Calculated properties

At the r²SCAN level, ScTaCo6B4 in P6/mmm shows a magnetic moment per atom of 0.00 μB/atom. According to r²SCAN, Rb2AgF5 in F222 has a theoretical density of 4.02 g cm⁻³ and a cohesive energy of 3.22 eV/atom. According to HSE06, Pb2HgCrO6 in P21/m has a theoretical smallest valence-to-conduction band separation at the same k-point of 2.93 eV. At the r²SCAN level, FeCr3S6 in P21/m shows an enthalpy of formation of -0.88 eV/atom.